Simulation summary

1. wurtzite BN, C replacing N (C_N), x_C = 4.17%: PBEsol (remark: doubtful) net μ_spin per cell 0.310 μB, max. atomic spin moment ms 0.048 μB
2. Ba2ZrSnO6 (Fm-3m), Nb substituting for Sn, 1 in 4: r2SCAN+D3(BJ)-ATM net μ_spin per cell 1 μB, max. atomic spin moment ms 0.379 μB
3. zinc sulfide ZnS (R3m), Ga replacing Zn (Ga_Zn) (site 3 of 4), 1 in every 16 substituted: PBE (remark: doubtful: the moment doesn't fit the electron count, so bands are partly filled on this k-mesh) net μ_spin per cell 0.630 μB, max. atomic spin moment ms 0.202 μB
4. In₂CTe (R3m), neutral In vacancy (V_In) (3-fold site), (0001) biaxial strain ε = -1% (indexed on the ordered crystal's axes), 28 atoms per cell: PBE (remark: doubtful) net μ_spin per cell 2.926 μB, max. atomic spin moment ms 0.248 μB
5. InAlN2 (Pmn21), neutral In vacancy, 32-atom cell: PBE (remark: doubtful: the moment doesn't fit the electron count, so bands are partly filled on this k-mesh) net μ_spin per cell 2.25 μB, max. atomic spin moment ms 0.465 μB
6. indium gallium aluminum nitride In₂GaAlN₄ (P3m1), neutral Ga vacancy (V_Ga), 32-site supercell: revTPSS net μ_spin per cell 3 μB, max. atomic spin moment ms 0.495 μB
7. W2SeTe3 (P3m1), neutral W vacancy (next to 3 Se and 3 Te), 24-atom cell: LDA (remark: doubtful) net μ_spin per cell 0.266 μB, max. atomic spin moment ms 0.024 μB
8. zinc-blende HfC (F4̄3m), neutral Hf vacancy (V_Hf), 32-site supercell: PBE (remark: doubtful: the moment doesn't fit the electron count, so bands are partly filled on this k-mesh) net μ_spin per cell 2.171 μB, max. atomic spin moment ms 0.104 μB
9. cubic perovskite NiKF₃, Co replacing Ni (Co_Ni), 1 in every 6 substituted: PBE net μ_spin per cell 1 μB, max. atomic spin moment ms 2.433 μB
10. cesium manganese telluride Cs₂MnTe₂ (C2/c), neutral Te vacancy (V_Te), 30-site supercell: r²SCAN net μ_spin per cell 0.000 μB, max. atomic spin moment ms 4.501 μB
11. Ge₃Si₃N₈ (P6̄), O replacing N (O_N) (next to 3 Ge), 1 in every 16 substituted: LAK net μ_spin per cell 0.926 μB, max. atomic spin moment ms 0.112 μB
12. Ga₂In₃As₃Sb₂ (Cm), neutral Sb vacancy (V_Sb) (next to 4 In), 30-site supercell: WC (remark: doubtful: the moment doesn't fit the electron count, so bands are partly filled on this k-mesh) net μ_spin per cell 0.567 μB, max. atomic spin moment ms 0.036 μB
13. nickel aluminum fluoride NiAlF₅ (C2/m), Ge replacing Al (Ge_Al), 1 in every 4 substituted: r²SCAN (remark: doubtful: the moment doesn't fit the electron count, so bands are partly filled on this k-mesh) net μ_spin per cell 0.613 μB, max. atomic spin moment ms 1.765 μB
14. Bi2Ti4O11 (C2/m), Pb substituting for Bi, 1 in 4: LDA (remark: doubtful) net μ_spin per cell 0.333 μB, max. atomic spin moment ms 0.065 μB
15. ScLuO₂Br₂ (P4mm), Te replacing Br (Te_Br) (8-fold site), 1 in every 8 substituted: PBE+D3(BJ) (remark: doubtful) net μ_spin per cell 0.331 μB, max. atomic spin moment ms 0.124 μB
16. hafnium zirconium titanium oxide HfZr₂TiO₈ (Cmmm), P replacing O (P_O) (next to 1 Hf and 2 Zr), 1 in every 16 substituted: PBEsol net μ_spin per cell 0.999 μB, max. atomic spin moment ms 0.308 μB